Q: What does r²SCAN give for Be3BC in R-3m?
A: The enthalpy of formation is -0.09 eV atom⁻¹.

Q: What does r2SCAN+U give for CrFe2ZnO6 in R3?
A: The enthalpy of formation is -1.74 eV atom⁻¹.